Computed values

At the r2SCAN+rVV10 level, an inhibitor layer of trimethoxy(propyl)silane (bound by Si(nPr)(OMe)3 → SiC6H15O3* + ½ H2) on bare Cu(111) (1.48 nm² cell) (remark: this method missed its lab check on layers' densities and losses; the full layer is bonded otherwise than a lone molecule; the full layer is unfavourable at 200 °C and 100 Pa; this layer may not form) shows an areal density at saturation (limit: no sites left, or further molecules bound more than 0.5 eV less strongly than the first) of 2.0 molecules per nm².
At the optB88-vdW//r2SCAN+rVV10 level, an inhibitor layer of N,N-dimethylaniline (bound by PhNMe2 → PhNMe2*) on a-Al2O3 slab with 7.2 surface OH per nm² (1.11 nm² cell) (remark: r2SCAN+rVV10 missed its lab check on layers' densities and losses; another form might fill its gaps; one patch of a glass that a learned potential made; the slab has a lower form; this layer may not form) shows an areal density at saturation (limit: no sites left, or further molecules bound more than 0.5 eV less strongly than the first) of 0.9 molecules per nm².
According to optB88-vdW//r2SCAN+rVV10, an inhibitor layer of ethanol (bound by EtOH → C2H5O* + ½ H2) on clean (0001) facet of Ru (1.57 nm² cell) (remark: r2SCAN+rVV10 missed its lab check on layers' densities and losses) has an areal density at saturation (limit: no sites left, or further molecules bound more than 0.7 eV less strongly than the first) of 5.7 molecules per nm².
At the ωB97M-V//r2SCAN+rVV10 level, an inhibitor layer of aniline (bound by aniline → C6H6N* + H*) on clean amorphous HfO2 (1.19 nm² cell) (remark: r2SCAN+rVV10 missed its lab check on layers' densities and losses; one patch of a glass that a learned potential made) shows an areal density at saturation (limit: no sites left, or further molecules bound more than 0.5 eV less strongly than the first) of 1.7 molecules per nm².
At the rev-vdW-DF2//r2SCAN+rVV10 level, an inhibitor layer of 1-hexyne (bound by BuCCH → C6H9* + ½ H2) on clean (110) facet of Mo (1.54 nm² cell) (remark: r2SCAN+rVV10 missed its lab check on layers' densities and losses) shows an areal density at saturation (limit: no sites left, or further molecules bound more than 2.0 eV less strongly than the first) of 5.9 molecules per nm².
According to rev-vdW-DF2//r2SCAN+rVV10, an inhibitor layer of N,N-dimethylaniline (bound by PhNMe2 → C8H10N* + ½ H2) on bare TiN(100) (1.78 nm² cell) (remark: r2SCAN+rVV10 missed its lab check on layers' densities and losses; its electronic state is in doubt) has an areal density at saturation (limit: no sites left, or further molecules bound more than 0.5 eV less strongly than the first) of 2.2 molecules per nm².
According to r2SCAN+rVV10, an inhibitor layer of (dimethylamino)dimethyl(octyl)silane (bound by SiMe2(nOct)(NMe2) + H* → SiC10H23* + C2H7N) on methylated amorphous SiO2 with 2.8 Si-CH3/nm² and 1.4 OH/nm² (model of SiOCH) (1.45 nm² cell) (remark: this method missed its lab check on layers' densities and losses; one more molecule would fit; one patch of a glass that a learned potential made; the slab may have a lower form) has an areal density at saturation (limit: no sites left, or further molecules bound more than 0.6 eV less strongly than the first) of 0.7 molecules per nm².
According to optB88-vdW//r2SCAN+rVV10, an inhibitor layer of hexafluoroacetylacetone (enol) (bound by Hhfac + NH2* → C5HO2F6* + NH3) on NH2/NH-terminated amorphous Si3N4 (4.3 NH2/nm², 4.3 NH/nm²) (1.16 nm² cell) (remark: r2SCAN+rVV10 missed its lab check on layers' densities and losses; one patch of a glass that a learned potential made; the slab has a lower form) has an areal density at saturation (limit: no sites left, or further molecules bound more than 0.5 eV less strongly than the first) of 1.7 molecules per nm².
According to RPBE//r2SCAN+rVV10, an inhibitor layer of acetylacetone (enol) (bound by Hacac → C5H7O2* + ½ H2) on clean (110) facet of W (1.48 nm² cell) (remark: r2SCAN+rVV10 missed its lab check on layers' densities and losses; this form may be reached only by further steps) has an areal density at saturation (limit: no sites left, or further molecules bound more than 2.0 eV less strongly than the first) of 2.7 molecules per nm².
According to optB88-vdW//r2SCAN+rVV10, an inhibitor layer of butylphosphonic acid (bound by BuPO3H2 + OH* → PC4H10O3* + H2O) on amorphous Ta2O5 with 4.7 OH per nm² (1.27 nm² cell) (remark: r2SCAN+rVV10 missed its lab check on layers' densities and losses; one patch of a glass that a learned potential made; sensitive to the site; the slab has a lower form) has an areal density at saturation (limit: no sites left, or further molecules bound more than 1.2 eV less strongly than the first) of 4.7 molecules per nm².